1. rhombohedral Al$_3$Co$_2$ [No. 166], (10$\bar{1}$1) surface, film thickness 4.7 Å: r2SCAN work function 4.13 eV
2. trigonal CrMoN$_4$Ti$_2$ [No. 156], (11$\bar{2}$0) surface, film thickness 7.0 Å: HSE06 work function 3.77 eV
3. orthorhombic Al$_3$Zr$_2$ [No. 43], (100) surface, film thickness 9.6 Å: r2SCAN work function 3.88 eV
4. hexagonal Mg$_2$RhSi [No. 194], (10$\bar{1}$0) surface, film thickness 10.8 Å: r²SCAN+SOC work function 3.66 eV
5. LaRhPtAl2 [P4/nmm], (100) surface, 6.5 Å film: r2SCAN work function 3.86 eV
6. Ti3Rh [Cmcm], (001) surface, 13.1 Å film: r²SCAN+SOC work function 4.23 eV
7. Ca$_2$CdPt$_2$, (010) surface slab, approximately 9 Å thick: PBEsol work function 3.47 eV
8. tetragonal CsF$_2$ [No. 139], (001) surface, film thickness 10.7 Å: HSE06 work function 7.49 eV
9. hexagonal B$_6$Nb$_2$Sc [No. 191], (10$\bar{1}$0) surface, film thickness 4.6 Å: r2SCAN work function 4.74 eV
10. rhombohedral Fe$_3$GeSn [No. 166], (10$\bar{1}$1) surface, film thickness 4.2 Å: r2SCAN (remark: doubtful) work function 4.48 eV
11. rhombohedral BaLa$_3$ [No. 166], (11$\bar{2}$0) surface, film thickness 11.2 Å: PBEsol work function 2.65 eV
12. omega-Ti, (10$\bar{1}$1) surface, film thickness 20.5 Å: SG4 work function 3.92 eV [experiment: Ti (P63/mmc): work function = 4.09 eV (thermionic emission)]